Calculated properties

| Formula | Space group | Case | Theory | Result |
|---|---|---|---|---|
| ZrS₂(001) surface | No. 227 | 12.9 Å film | HSE | electron affinity 5.10 eV |
| TaPt4 | I4/m | - | r²SCAN | density of states within about 0.2 eV of the Fermi level 0.984 states/eV per atom |
| LaTlSeTe | No. 160 | - | HSE12s+SOC | electron effective mass 0.77 electron masses |
| RuPtNi2Al4 | P4mm | - | GGA-PBEsol | volume 12.8 Å³ per atom |